r²SCAN predicts that a (110) slab of VCdNaO4 in Cmcm (terminated by a half layer of Cd over O, from the bulk band edges) has a CBM depth below vacuum of 2.91 eV.

HSE gives a (010) slab of AlYSr2S5 in Cmc21 (terminated by S over S, from the bulk band edges) a CBM depth below vacuum of 4.22 eV.

r²SCAN predicts that a (10-11) slab of Zn2CaN2 in P-3m1 (terminated by Zn over N, from the bulk band edges) has a CBM depth below vacuum of 2.31 eV.

HSE predicts that the (001) surface of Bi4CoAl7O18 in P2 (ending in Bi (out of BiAl) over 2 O, Al (out of BiAl), O, O and CoAlO, from the bulk band edges) has a CBM depth below vacuum of 2.36 eV.

r²SCAN predicts that a (102) slab of ordered Cu2Cd0.5Zn0.5SnS4 in P-42m (terminated by Cu2CdSnS4 over S, from the bulk band edges) has a CBM depth below vacuum of 5.13 eV.

r2SCAN+U predicts that the (01-1) surface of Zn3V4(PO4)6 in P-1 (ending in O over Zn, O, 2 O, P, VO2, PO, 2 O, V, PO2, ZnO and O, from the bulk band edges) has a CBM depth below vacuum of 5.54 eV.

HSE predicts that a (110) slab of B1 RbF (terminated by RbF over RbF, from the bulk band edges) has a CBM depth below vacuum of -0.36 eV.

r²SCAN predicts that a (211) slab of Ir3Si7 in Im-3m (terminated by a half layer of Si over 2 Si, from the bulk band edges) has a CBM depth below vacuum of 4.22 eV.